At the transition-state theory on r2SCAN+rVV10 (no better than guessing on published processes) level, the initial uptake of bis(acetylacetonato)dicarbonylruthenium with no inhibitor on bare C54-TiSi2(001) versus amorphous SiO2 with 4.1 OH per nm² (precursor at 10 Pa) (remark: this method missed its lab check on sticking probabilities; first steps on ideal surfaces, not a film's selectivity; one patch of a glass that a learned potential made; the limits are for a further step that takes 1 s or no time; the slab has a lower form; this approach missed its lab check on selectivity; uptake on SiO2 is rough; uptake on TiSi2(001) may be too high) shows a lower limit of log10 of the uptake rate on TiSi2(001) over that on SiO2 at 150 °C of 5.9 and an upper end of the estimated range of log10 of the TiSi2(001)-to-SiO2 uptake rate ratio at 150 °C of 11.0.